Relaxed structures from a DFT study of interstitial H in amorphous In2O3 (in cells of 150 atoms)

They can include metastable forms and reference structures, such as a clean host or a free molecule. Learned potentials proposed many of the starting structures, and made any amorphous part.

A periodic cell (1 H, 60 In and 90 O atoms, charge +1), relaxed in HSE06:
151
Lattice="12.4862 0 0 0 12.4862 0 0 0 12.4862" pbc="T T T"
O 0.537 0.759 0.328
O 8.179 3.711 0.317
O 3.82 3.167 0.524
In 5.966 3.581 0.489
In 2.638 1.386 0.644
In 12.281 2.851 0.552
O 4.482 8.205 0.624
O 2.377 10.409 0.72
O 4.525 0.155 0.836
In 2.365 7.838 0.783
In 8.072 9.031 0.845
In 4.509 10.443 0.94
O 8.553 0.823 1.111
O 12.32 5.035 1.074
In 8.252 5.762 1.102
O 6.597 10.692 1.214
O 11.736 10.722 1.158
In 10.072 11.89 1.251
O 9.582 7.512 1.44
O 0.359 8.059 1.376
In 2.477 4.67 1.48
In 6.454 0.556 1.575
O 6.174 5.303 1.752
In 0.956 11.656 1.836
O 1.464 2.908 1.877
In 8.917 2.749 2.048
In 5.203 7.043 2.225
O 6.545 2.564 2.305
O 8.965 10.372 2.308
O 11.065 2.742 2.361
O 2.945 6.524 2.358
O 2.407 0.469 2.611
O 9.35 4.911 2.695
O 6.986 8.196 2.775
In 11.774 4.67 3.048
O 4.444 10.24 3.075
O 10.813 0.093 3.164
O 3.556 4.025 3.235
In 9.976 7.393 3.43
In 6.819 10.364 3.386
In 0.423 8.49 3.469
O 0.863 10.564 3.606
O 6.102 12.435 3.565
In 5.467 3.626 3.771
In 2.067 2.478 3.876
O 11.874 6.605 3.892
In 3.947 12.163 3.863
In 10.067 10.921 4.1
O 8.855 2.264 4.151
O 1.101 4.429 4.295
O 4.732 7.146 4.258
O 10.946 9.044 4.297
In 11.014 1.847 4.408
In 2.926 5.815 4.486
O 6.758 5.052 4.597
O 2.084 8.049 4.649
In 8.804 4.454 4.717
O 3.613 1.447 4.848
In 6.779 7.32 4.841
In 3.971 9.08 4.799
O 8.819 6.669 4.923
O 8.217 11.381 4.935
O 0.574 1.333 4.958
O 10.911 4.069 4.962
In 7.392 0.908 5.108
O 6.178 9.404 5.197
O 6.109 2.54 5.423
In 0.852 11.488 5.414
O 3.213 10.999 5.569
O 4.172 4.582 5.785
O 11.102 11.327 5.923
In 12.33 5.371 5.975
O 1.877 6.07 6.397
In 10.942 9.092 6.517
In 6.191 4.541 6.627
O 8.877 8.897 6.57
O 0.524 9.707 6.628
In 4.588 1.602 6.69
O 11.023 1.815 6.713
In 7.376 10.364 6.723
O 6.187 12.36 6.682
O 8.477 4.539 6.847
O 8.549 1.336 6.931
O 6.722 6.802 6.894
O 11.168 6.931 6.922
In 1.805 8.086 6.881
O 3.84 8.55 6.933
In 0.592 2.032 7.077
In 8.9 6.777 7.094
O 1.163 12.376 7.317
In 10.136 12.466 7.346
O 2.734 2.511 7.466
O 0.42 4.058 7.502
In 2.951 4.607 7.501
H 2.131 12.381 7.467
In 4.038 10.706 7.589
In 9.556 3.023 7.808
O 6.058 2.583 8.026
O 3.878 0.214 8.172
In 5.223 7.487 8.229
O 5.868 9.865 8.214
O 4.984 5.224 8.287
O 8.557 11.346 8.314
In 7.157 0.749 8.398
O 0.899 7.843 8.705
O 11.064 9.456 8.678
In 0.382 10.6 8.663
O 2.448 10.383 8.913
O 9.394 7.135 9.036
O 11.207 12.072 9.071
O 0.595 1.777 9.331
O 10.643 3.964 9.259
In 11.416 7.378 9.264
In 2.669 1.462 9.363
O 2.27 4.856 9.45
In 5.925 3.876 9.637
O 8.544 1.997 9.674
In 0.22 3.976 9.7
O 3.872 7.434 9.861
O 6.458 7.845 9.949
In 9.771 10.532 9.94
O 7.725 4.786 9.995
O 4.309 2.483 10.242
In 1.912 6.856 10.217
In 6.471 10.036 10.213
O 6.745 12.24 10.231
O 12.394 5.971 10.566
In 8.179 6.779 10.579
In 11.953 0.576 10.847
O 0.441 11.057 10.789
In 9.37 3.796 10.914
In 2.574 10.595 10.976
O 2.885 0.326 11.143
In 4.985 0.462 11.183
In 3.201 4.087 11.165
O 8.286 9.684 11.201
O 4.716 10.608 11.249
O 11.05 8.287 11.294
In 8.352 0.88 11.406
O 5.243 4.896 11.393
In 5.139 7.013 11.439
O 1.714 8.597 11.428
O 1.252 3.293 11.509
O 9.986 12.008 11.547
O 10.775 2.286 11.678
O 9.611 5.726 11.836
O 6.462 1.662 12.084
O 2.698 5.952 12.194
In 12.413 9.505 12.174
O 7.176 7.244 12.444
In 11.414 6.566 12.478

A periodic cell (1 H, 60 In and 90 O atoms, charge -1), relaxed in r2SCAN:
151
Lattice="12.4862 0 0 0 12.4862 0 0 0 12.4862" pbc="T T T"
In 11.402 6.625 0.068
O 8.131 3.733 0.295
O 0.474 0.745 0.366
O 3.787 3.175 0.543
In 5.928 3.569 0.495
In 2.625 1.381 0.633
In 12.241 2.845 0.591
O 4.464 8.218 0.579
O 2.367 10.367 0.734
O 4.516 0.141 0.796
In 2.348 7.907 0.756
In 8.104 9.043 0.817
In 4.525 10.433 0.925
O 8.558 0.854 1.099
O 12.379 5.058 1.116
In 8.219 5.791 1.138
O 6.613 10.686 1.179
O 11.756 10.692 1.218
In 10.142 11.966 1.242
O 0.323 8.056 1.344
In 6.454 0.523 1.527
In 2.328 4.715 1.457
O 9.59 7.517 1.472
O 6.135 5.292 1.74
O 1.445 2.876 1.887
In 0.962 11.658 1.898
In 8.87 2.764 2.044
In 5.108 7.012 2.212
O 8.997 10.47 2.212
O 6.512 2.536 2.312
O 2.881 6.579 2.343
O 11.038 2.753 2.368
O 2.436 0.482 2.609
O 9.301 4.846 2.684
O 6.867 8.142 2.67
In 11.656 4.74 3.06
O 4.451 10.223 3.062
O 10.883 0.081 3.177
O 3.513 4.093 3.198
In 6.91 10.304 3.373
In 9.881 7.648 3.544
In 0.475 8.484 3.46
O 6.151 12.387 3.531
O 1.029 10.572 3.661
In 5.398 3.587 3.793
In 3.991 12.167 3.84
In 2.071 2.513 3.879
O 11.78 6.664 3.871
H 8.647 8.976 4.05
In 10.075 10.891 4.092
O 8.863 2.236 4.15
O 1.067 4.484 4.276
O 4.723 7.117 4.284
In 11.029 1.849 4.415
O 11.161 9.136 4.362
In 2.915 5.828 4.495
O 6.727 5.04 4.57
In 8.777 4.416 4.735
O 2.11 8.028 4.669
O 3.718 1.516 4.774
In 6.822 7.296 4.781
In 4.001 9.088 4.812
O 0.598 1.367 4.941
O 10.898 4.06 4.984
O 8.848 6.561 4.973
O 8.259 11.411 4.982
In 7.402 0.894 5.083
O 6.196 9.377 5.183
O 6.164 2.55 5.428
In 0.951 11.523 5.492
O 3.296 11.055 5.589
O 4.157 4.495 5.771
O 11.11 11.329 5.936
In 12.34 5.355 5.991
O 1.903 6.053 6.419
In 11.007 9.11 6.548
In 6.186 4.554 6.63
O 6.132 12.354 6.614
In 4.637 1.591 6.688
O 10.983 1.828 6.703
O 8.937 8.868 6.652
O 0.588 9.716 6.654
In 7.404 10.308 6.708
O 8.448 4.516 6.878
O 6.719 6.804 6.873
O 11.198 6.915 6.945
In 1.836 8.084 6.909
O 3.857 8.586 6.934
O 8.493 1.316 6.951
In 0.573 1.936 7.099
In 8.917 6.745 7.111
In 10.095 12.457 7.314
O 2.788 2.405 7.444
O 1.157 12.412 7.37
O 0.492 3.998 7.491
In 2.925 4.533 7.503
In 4.051 10.815 7.608
In 9.508 2.993 7.843
O 6.086 2.605 8.018
In 5.216 7.5 8.206
O 5.88 9.868 8.192
O 4.95 5.225 8.283
O 8.526 11.319 8.307
In 7.083 0.697 8.401
O 4.313 0.226 8.519
In 0.413 10.797 8.597
O 0.923 7.736 8.695
O 11.155 9.498 8.696
O 2.477 10.406 8.912
O 9.422 7.159 9.047
O 11.123 12.142 9.092
In 2.647 1.283 9.262
O 10.642 3.985 9.253
In 11.445 7.399 9.288
O 0.59 1.79 9.39
O 2.252 4.819 9.459
In 5.921 3.87 9.644
O 8.504 2.038 9.667
In 0.213 3.973 9.72
O 3.864 7.459 9.852
O 6.46 7.844 9.925
In 9.793 10.524 9.931
O 7.719 4.842 9.97
O 4.257 2.473 10.212
In 1.921 6.82 10.24
In 6.486 10.029 10.194
O 6.824 12.209 10.277
O 12.379 5.977 10.627
In 8.208 6.837 10.598
O 0.434 11.103 10.769
In 11.936 0.6 10.862
In 9.347 3.838 10.917
In 2.571 10.581 10.971
In 4.964 0.46 11.072
O 2.831 0.309 11.158
In 3.183 4.039 11.169
O 8.313 9.619 11.165
O 4.719 10.607 11.223
O 10.999 8.327 11.297
In 8.373 0.909 11.403
O 5.223 4.886 11.383
In 5.142 7.003 11.424
O 1.667 8.614 11.384
O 1.205 3.325 11.576
O 10.003 12.003 11.561
O 10.712 2.293 11.702
O 9.621 5.743 11.873
O 6.434 1.666 12.044
In 12.386 9.553 12.146
O 2.699 5.97 12.179
O 7.169 7.25 12.429

A periodic cell (1 H, 60 In and 90 O atoms, charge -1), relaxed in HSE06:
151
Lattice="12.4862 0 0 0 12.4862 0 0 0 12.4862" pbc="T T T"
In 11.408 6.585 0.028
O 8.145 3.724 0.3
O 0.524 0.765 0.357
O 3.801 3.171 0.533
In 5.948 3.573 0.482
In 2.645 1.379 0.636
In 12.269 2.856 0.592
O 4.464 8.195 0.587
O 2.391 10.391 0.715
O 4.537 0.136 0.793
In 2.359 7.86 0.755
In 8.098 9.039 0.816
In 4.529 10.428 0.934
O 8.551 0.852 1.102
O 12.341 5.055 1.106
In 8.231 5.785 1.128
O 6.607 10.67 1.207
O 11.783 10.743 1.176
In 10.131 11.958 1.247
O 0.369 8.086 1.367
In 6.453 0.533 1.548
In 2.399 4.688 1.474
O 9.558 7.511 1.479
O 6.144 5.3 1.722
O 1.466 2.892 1.889
In 1 11.649 1.875
In 8.887 2.761 2.045
In 5.126 7.012 2.221
O 9.012 10.451 2.188
O 6.51 2.545 2.3
O 2.918 6.544 2.345
O 11.05 2.763 2.369
O 2.455 0.476 2.597
O 9.286 4.834 2.681
O 6.859 8.147 2.686
In 11.665 4.753 3.056
O 4.435 10.225 3.071
O 10.811 0.089 3.193
O 3.535 4.056 3.225
In 6.889 10.305 3.38
In 9.87 7.664 3.537
In 0.464 8.492 3.471
O 6.131 12.395 3.536
O 1.004 10.591 3.656
In 5.434 3.603 3.777
O 11.758 6.68 3.837
In 2.068 2.51 3.886
In 3.978 12.155 3.862
H 8.644 8.997 4.062
In 10.044 10.885 4.095
O 8.852 2.257 4.153
O 1.075 4.503 4.267
O 4.723 7.122 4.283
In 11.02 1.863 4.406
O 11.151 9.145 4.366
In 2.917 5.824 4.5
O 6.732 5.04 4.581
In 8.787 4.438 4.729
O 2.105 8.031 4.664
O 3.652 1.462 4.825
In 6.813 7.308 4.793
In 4 9.078 4.822
O 0.575 1.403 4.928
O 10.902 4.08 4.973
O 8.834 6.581 4.968
O 8.227 11.411 4.96
In 7.398 0.905 5.092
O 6.191 9.38 5.19
O 6.124 2.539 5.415
In 0.91 11.495 5.489
O 3.299 11.018 5.597
O 4.151 4.532 5.785
O 11.07 11.314 5.944
In 12.339 5.347 5.996
O 1.887 6.052 6.415
In 6.179 4.551 6.622
In 10.987 9.115 6.556
O 6.169 12.372 6.627
In 4.622 1.582 6.694
O 10.989 1.837 6.702
O 8.924 8.881 6.687
O 0.566 9.701 6.665
In 7.395 10.33 6.708
O 8.454 4.518 6.867
O 6.718 6.804 6.875
O 11.195 6.922 6.927
In 1.821 8.077 6.903
O 3.842 8.562 6.949
O 8.513 1.33 6.952
In 0.579 1.933 7.092
In 8.915 6.759 7.103
O 1.091 12.395 7.33
In 10.114 12.476 7.324
O 2.781 2.428 7.456
O 0.478 3.99 7.489
In 2.923 4.543 7.501
In 4.024 10.797 7.614
In 9.517 3.004 7.834
O 6.081 2.608 8.014
In 5.215 7.489 8.21
O 5.868 9.885 8.191
O 4.964 5.223 8.277
O 8.534 11.342 8.3
O 4.254 0.231 8.443
In 7.103 0.72 8.393
In 0.404 10.801 8.606
O 0.924 7.731 8.696
O 11.142 9.504 8.717
O 2.461 10.419 8.925
O 9.438 7.101 9.046
O 11.126 12.149 9.104
In 2.667 1.313 9.275
O 10.647 3.943 9.264
In 11.447 7.411 9.289
O 0.614 1.774 9.387
O 2.261 4.825 9.453
In 5.907 3.875 9.634
O 8.518 2.02 9.682
In 0.22 3.963 9.71
O 3.877 7.425 9.865
O 6.468 7.842 9.917
In 9.78 10.566 9.922
O 7.713 4.802 9.991
O 4.27 2.479 10.22
In 1.923 6.821 10.236
In 6.481 10.034 10.184
O 6.795 12.227 10.253
O 12.383 5.967 10.595
In 8.197 6.788 10.574
O 0.437 11.097 10.775
In 11.95 0.604 10.873
In 9.358 3.811 10.922
In 2.576 10.59 10.977
In 4.974 0.46 11.102
O 2.864 0.315 11.15
In 3.181 4.045 11.165
O 8.303 9.671 11.161
O 4.727 10.595 11.232
O 11.045 8.296 11.322
In 8.351 0.893 11.406
O 5.22 4.889 11.382
In 5.162 7.007 11.425
O 1.692 8.606 11.399
O 1.212 3.331 11.556
O 9.994 12.024 11.565
O 10.758 2.302 11.708
O 9.615 5.728 11.86
O 6.439 1.662 12.057
O 2.673 5.944 12.19
In 12.41 9.54 12.158
O 7.186 7.248 12.409

A periodic cell (1 H, 60 In and 90 O atoms, charge -1), relaxed in r2SCAN:
151
Lattice="12.4862 0 0 0 12.4862 0 0 0 12.4862" pbc="T T T"
In 11.386 6.643 0.152
O 8.117 3.733 0.271
O 0.459 0.721 0.398
O 3.788 3.155 0.531
In 5.921 3.581 0.5
In 12.244 2.82 0.598
O 4.456 8.24 0.582
In 2.591 1.345 0.659
In 2.335 7.871 0.753
In 8.046 9.044 0.772
O 2.333 10.367 0.789
O 4.46 0.157 0.853
In 4.494 10.444 0.943
O 8.533 0.85 1.087
O 12.394 5.008 1.081
In 8.219 5.799 1.13
O 6.57 10.725 1.147
O 11.676 10.674 1.2
O 0.333 8.076 1.325
In 10.063 11.932 1.251
In 2.338 4.682 1.418
O 9.512 7.541 1.448
In 6.429 0.538 1.51
O 6.15 5.306 1.759
O 1.461 2.836 1.893
In 8.849 2.75 2.038
In 0.858 11.605 1.97
In 5.157 7.051 2.179
O 8.896 10.422 2.207
O 6.51 2.548 2.305
O 2.924 6.526 2.305
O 11.031 2.703 2.36
O 9.285 4.793 2.648
O 2.349 0.392 2.67
O 6.966 8.207 2.717
In 11.604 4.716 3.006
O 4.481 10.23 3.079
O 10.831 0.014 3.181
O 3.509 4.065 3.199
In 6.884 10.367 3.348
O 11.615 6.723 3.417
In 9.903 7.903 3.505
O 6.157 12.423 3.524
In 0.42 8.369 3.583
In 5.403 3.583 3.808
O 0.637 10.504 3.764
In 4.014 12.192 3.81
In 2.063 2.503 3.881
In 10.185 10.705 4.038
O 8.872 2.24 4.15
O 1.04 4.486 4.218
O 4.761 7.123 4.238
In 11.01 1.794 4.393
In 2.965 5.826 4.457
O 6.763 5.036 4.572
O 2.218 8.026 4.559
O 3.725 1.53 4.749
In 8.818 4.486 4.709
In 6.807 7.266 4.768
In 4.042 9.089 4.832
O 10.913 4.035 4.936
O 8.864 6.702 4.88
O 8.31 11.347 4.903
O 0.6 1.34 4.966
In 7.457 0.875 5.063
O 6.241 9.37 5.17
O 6.184 2.519 5.414
O 3.292 11.092 5.549
In 1.06 11.611 5.525
O 12.139 7.946 5.645
O 4.215 4.51 5.748
O 11.126 11.393 5.902
In 12.448 5.114 6
O 1.935 5.996 6.362
H 11.366 7.022 6.473
In 6.212 4.529 6.628
O 9.024 8.901 6.583
O 6.215 12.335 6.576
In 4.659 1.58 6.663
O 10.995 1.861 6.705
In 1.62 8.073 6.73
In 11.059 9.394 6.657
In 7.424 10.333 6.682
O 8.445 4.549 6.842
O 0.736 9.983 6.822
O 6.706 6.834 6.864
O 3.738 8.596 6.923
O 8.508 1.344 6.956
In 0.574 1.925 7.149
O 11.009 6.297 7.103
In 8.858 6.782 7.106
In 10.1 0.018 7.327
O 2.849 2.434 7.436
O 1.319 0.026 7.461
In 2.988 4.546 7.514
O 0.562 3.936 7.565
In 3.992 10.771 7.613
In 9.502 3.041 7.846
O 6.111 2.625 7.994
In 5.167 7.529 8.176
O 5.865 9.852 8.152
O 4.974 5.236 8.28
O 8.56 11.308 8.289
O 4.356 0.212 8.44
In 7.076 0.704 8.383
O 0.821 7.604 8.584
In 0.476 10.898 8.69
O 11.204 9.498 8.765
O 9.364 7.313 9.037
O 2.518 10.48 9.025
O 11.149 12.155 9.084
In 2.656 1.224 9.201
O 10.658 3.976 9.275
O 0.6 1.793 9.448
In 11.394 7.367 9.374
O 2.265 4.828 9.464
In 5.946 3.865 9.636
O 8.487 2.056 9.666
In 0.23 3.971 9.774
O 3.831 7.482 9.819
O 7.75 4.858 9.916
O 6.413 7.842 9.915
In 9.785 10.512 9.944
O 4.282 2.453 10.178
In 1.893 6.843 10.183
In 6.445 10.027 10.171
O 6.81 12.213 10.248
In 8.17 6.85 10.588
O 12.38 5.978 10.678
O 0.419 11.126 10.834
In 11.92 0.61 10.895
In 9.35 3.85 10.926
In 4.953 0.47 11.074
In 3.203 4.012 11.144
O 8.272 9.618 11.142
In 2.563 10.609 11.059
O 2.83 0.33 11.154
O 4.72 10.643 11.249
O 10.97 8.325 11.33
In 8.353 0.911 11.388
O 5.245 4.872 11.37
In 5.077 6.99 11.402
O 1.672 8.62 11.369
O 9.971 11.998 11.55
O 1.232 3.33 11.615
O 10.704 2.29 11.712
O 9.614 5.769 11.859
O 6.416 1.653 12.054
O 2.75 5.981 12.135
In 12.384 9.533 12.161
O 7.104 7.239 12.424

A periodic cell (1 H, 60 In and 90 O atoms, charge -1), relaxed in HSE06:
151
Lattice="12.4862 0 0 0 12.4862 0 0 0 12.4862" pbc="T T T"
In 11.388 6.612 0.128
O 8.131 3.724 0.276
O 0.503 0.743 0.393
O 3.803 3.154 0.522
In 5.938 3.587 0.488
In 12.268 2.834 0.601
O 4.451 8.215 0.588
In 2.611 1.346 0.657
O 4.477 0.157 0.834
In 2.344 7.817 0.75
In 8.042 9.041 0.765
O 2.35 10.402 0.765
In 4.492 10.441 0.949
O 8.525 0.85 1.089
O 12.352 5.008 1.079
In 8.231 5.795 1.118
O 6.552 10.716 1.167
O 11.706 10.727 1.175
In 10.053 11.925 1.262
In 2.409 4.656 1.441
O 0.378 8.101 1.358
In 6.424 0.546 1.526
O 9.49 7.533 1.454
O 6.162 5.323 1.728
O 1.483 2.853 1.892
In 8.861 2.746 2.037
In 0.9 11.603 1.955
In 5.167 7.05 2.19
O 8.888 10.416 2.176
O 6.501 2.558 2.293
O 2.953 6.495 2.315
O 11.038 2.706 2.355
O 9.275 4.785 2.646
O 2.377 0.399 2.652
O 6.944 8.215 2.722
In 11.604 4.729 3.005
O 4.459 10.231 3.088
O 10.764 0.009 3.204
O 3.528 4.035 3.23
In 6.86 10.363 3.346
O 11.617 6.734 3.424
In 9.908 7.906 3.496
O 6.135 12.426 3.526
In 0.422 8.387 3.591
In 5.429 3.59 3.801
O 0.68 10.523 3.755
In 4.001 12.178 3.836
In 2.057 2.487 3.883
In 10.137 10.698 4.049
O 8.856 2.244 4.145
O 1.045 4.476 4.221
O 4.761 7.125 4.24
In 11.001 1.798 4.378
In 2.964 5.819 4.47
O 6.764 5.032 4.579
O 2.214 8.014 4.565
In 8.822 4.5 4.7
O 3.667 1.481 4.798
In 6.796 7.278 4.779
In 4.033 9.078 4.842
O 10.908 4.026 4.914
O 8.842 6.719 4.864
O 8.27 11.34 4.886
O 0.579 1.349 4.952
In 7.449 0.88 5.069
O 6.23 9.372 5.174
O 6.148 2.507 5.407
In 1.039 11.585 5.533
O 12.124 8.022 5.623
O 3.287 11.058 5.561
O 4.212 4.541 5.764
O 11.09 11.372 5.915
In 12.447 5.071 5.998
O 1.911 5.99 6.364
H 11.365 7.03 6.371
In 6.21 4.529 6.623
O 9.008 8.91 6.626
O 6.247 12.351 6.593
In 4.643 1.579 6.672
O 11 1.866 6.704
In 1.594 8.068 6.726
In 11.038 9.401 6.691
In 7.41 10.347 6.683
O 8.448 4.545 6.829
O 6.712 6.833 6.867
O 3.725 8.576 6.936
O 0.726 9.981 6.858
O 8.525 1.357 6.954
O 11.011 6.302 6.989
In 0.577 1.917 7.144
In 8.87 6.787 7.084
In 10.114 0.036 7.332
O 1.276 0.019 7.429
O 2.848 2.457 7.452
In 2.99 4.558 7.515
O 0.547 3.917 7.57
In 3.965 10.755 7.62
In 9.511 3.049 7.835
O 6.108 2.628 7.994
In 5.169 7.526 8.178
O 5.851 9.866 8.156
O 4.985 5.237 8.272
O 8.567 11.334 8.28
O 4.303 0.214 8.379
In 7.098 0.727 8.377
O 0.813 7.605 8.59
In 0.471 10.914 8.703
O 11.178 9.512 8.798
O 9.403 7.216 9.03
O 2.507 10.493 9.039
O 11.151 12.169 9.093
In 2.674 1.253 9.212
O 10.661 3.944 9.278
O 0.623 1.777 9.449
In 11.405 7.4 9.41
O 2.269 4.835 9.459
In 5.926 3.872 9.628
O 8.506 2.035 9.677
In 0.232 3.963 9.769
O 3.848 7.446 9.833
O 7.738 4.818 9.941
O 6.428 7.843 9.903
In 9.77 10.577 9.939
O 4.289 2.461 10.189
In 1.897 6.845 10.178
In 6.442 10.036 10.164
O 6.784 12.233 10.227
In 8.166 6.804 10.558
O 12.388 5.972 10.66
O 0.419 11.121 10.841
In 11.938 0.619 10.908
In 9.362 3.829 10.927
O 2.857 0.335 11.145
In 4.961 0.47 11.1
In 3.195 4.019 11.143
O 8.268 9.671 11.135
In 2.568 10.618 11.063
O 4.727 10.63 11.255
In 8.332 0.904 11.393
O 5.237 4.878 11.369
In 5.107 6.996 11.402
O 11.018 8.302 11.373
O 1.691 8.61 11.386
O 1.234 3.335 11.597
O 9.964 12.026 11.558
O 10.752 2.307 11.71
O 9.608 5.757 11.846
O 6.42 1.651 12.064
O 2.722 5.949 12.154
In 12.414 9.529 12.187
O 7.129 7.245 12.395

A periodic cell (60 In and 90 O atoms), relaxed in r2SCAN:
150
Lattice="12.4862 0 0 0 12.4862 0 0 0 12.4862" pbc="T T T"
In 11.352 6.649 0.069
O 8.074 3.68 0.264
O 0.248 0.718 0.425
O 3.764 3.089 0.528
In 5.88 3.498 0.517
In 12.252 2.942 0.576
O 4.511 8.219 0.606
In 8.074 8.999 0.641
In 2.581 1.289 0.749
In 2.356 7.913 0.744
O 2.412 10.3 0.828
O 4.551 0.07 1.024
In 10.677 0.13 1.021
In 8.147 5.73 1.005
In 4.627 10.383 0.973
O 8.665 0.8 1.136
O 12.432 5.094 1.093
O 9.468 7.523 1.17
O 11.588 10.738 1.221
O 0.353 8.149 1.308
O 6.828 10.607 1.292
In 2.329 4.709 1.411
In 6.558 0.502 1.595
O 6.106 5.246 1.704
O 1.466 2.814 1.882
In 0.92 11.387 1.99
In 8.828 2.79 2.06
In 5.164 6.983 2.199
O 6.521 2.522 2.348
O 11.012 2.859 2.334
O 2.919 6.553 2.285
O 9.211 4.908 2.637
O 2.298 0.267 2.656
O 7.066 7.977 2.776
In 11.595 4.873 3.029
O 9.139 9.727 2.957
O 10.946 0.274 3.135
O 4.585 10.207 3.074
O 3.49 4.109 3.175
O 11.35 6.921 3.191
In 9.444 7.661 3.249
In 0.397 8.266 3.544
In 7.027 10.275 3.453
O 6.254 12.349 3.568
In 4.075 12.207 3.724
In 5.346 3.523 3.848
O 0.31 10.439 3.794
In 2.045 2.631 3.911
In 10.305 11.053 4.013
O 8.896 2.308 4.171
O 1 4.675 4.178
O 4.736 7.122 4.251
In 11.064 2.01 4.419
In 2.939 5.853 4.449
O 2.234 8.098 4.499
O 3.784 1.588 4.612
O 6.712 5.004 4.585
In 8.781 4.498 4.724
In 4.063 9.11 4.801
O 0.63 1.456 4.943
O 8.823 6.67 4.941
In 6.746 7.196 4.859
O 10.911 4.209 4.958
O 8.428 11.472 4.991
In 7.487 0.898 5.102
O 6.293 9.344 5.2
O 6.196 2.494 5.437
O 3.273 11.122 5.466
In 1.035 11.569 5.503
O 12.264 7.695 5.559
O 4.203 4.442 5.726
O 11.164 11.244 5.904
In 12.316 5.482 6.123
O 2.012 6.026 6.371
O 9.092 8.91 6.425
In 4.634 1.567 6.619
In 11.151 9.123 6.607
O 6.217 12.309 6.582
O 10.996 1.835 6.652
In 6.208 4.488 6.65
In 1.708 8.064 6.727
In 7.487 10.326 6.701
O 0.751 9.903 6.766
O 8.423 4.512 6.851
O 6.728 6.815 6.933
O 3.788 8.636 6.896
O 8.524 1.319 7.005
In 0.586 1.977 7.111
In 8.895 6.816 7.155
In 10.107 12.433 7.263
O 1.243 0.014 7.377
O 2.828 2.412 7.417
O 10.908 6.325 7.442
O 0.534 4.018 7.491
In 2.967 4.53 7.491
In 4.022 10.781 7.564
In 9.514 3.023 7.822
O 6.074 2.598 7.992
O 5.879 9.845 8.131
In 5.16 7.519 8.189
O 4.953 5.218 8.273
O 8.575 11.276 8.308
O 4.331 0.217 8.373
In 7.054 0.696 8.392
O 0.851 7.62 8.564
In 0.484 10.86 8.642
O 11.252 9.483 8.697
O 2.547 10.575 9.018
O 11.189 12.134 8.998
O 9.237 7.624 9.084
In 2.683 1.191 9.209
O 10.682 3.743 9.342
In 11.353 7.343 9.297
O 0.662 1.805 9.402
O 2.279 4.819 9.46
In 5.928 3.836 9.624
O 8.425 2.002 9.735
In 0.243 4.017 9.695
O 3.812 7.496 9.82
O 7.762 4.794 9.85
O 6.376 7.833 9.929
In 9.815 10.409 9.904
In 6.429 10.008 10.136
O 4.285 2.389 10.213
In 1.875 6.853 10.175
O 6.741 12.191 10.234
In 8.133 6.76 10.514
O 12.36 5.991 10.644
In 11.923 0.644 10.745
O 0.441 11.145 10.821
In 9.306 3.723 10.927
In 3.186 3.976 11.143
In 2.569 10.585 11.069
In 4.95 0.45 11.169
O 8.236 9.743 11.155
O 2.827 0.32 11.271
O 10.956 8.362 11.274
O 4.742 10.63 11.316
In 8.336 0.749 11.392
O 5.241 4.808 11.363
In 5.041 6.94 11.402
O 1.645 8.638 11.367
O 10.047 11.987 11.465
O 1.188 3.351 11.574
O 10.667 2.185 11.838
O 9.615 5.673 11.776
O 2.784 5.981 12.12
O 6.449 1.542 12.152
In 12.324 9.578 12.153
O 7.073 7.194 12.357
